DFT results

Calculations on Mg1 O2 Pb1 (#99) with PBE+D3(BJ) (remark: without LO-TO splitting) yield a highest zone-center phonon of 552 cm⁻¹.
With Stillinger-Weber (force field), we obtain for ordered HgS0.5Te0.5 (#115) (remark: without LO-TO splitting) a highest zone-center phonon of 332 cm⁻¹.